DFT results

Formula	Case	Functional	Remark	Attacked-Zn Bader charge [e]	Partial charge (Bader) on the leaving O [e]	Bader effective charge of the N atom originating from the molecule [e]	AIM charge on the hydrogen atom being transferred [e]
non-crystalline Zn2SiO4	reaction Zn-O + NH3 → Zn-NH2 + H-O of one molecule with one Zn-O bond, at the TS of a representative 1.98 Å Zn–O bond, attacked Zn with 4 O neighbours, leaving O with 1 Si and 2 Zn at 100°, 121° to the bond	r2SCAN+rVV10	a learned potential made the glass; other bonds change too; the attacked bond doesn't fully break	1.31	-1.46	-1.33	0.61